{"compound": "hexagonal BN", "space_group": "P63/mmc", "method": "GW (G0W0@PBEsol)", "calculated energy gap [eV]": 5.23, "experiment": "band gap 6.0 eV (hexagonal (α-BN), approximate)"}
{"compound": "L12 FePd3", "method": "PBE", "DOS within ~0.2 eV of E_F [states/eV per atom]": 0.810, "spin polarisation near the Fermi level [%]": -48.33, "maximum local spin moment [μ_B]": 3.254, "experiment": "ordered moment 2.86 μB (for Fe, ordered alloy, neutron diffraction)"}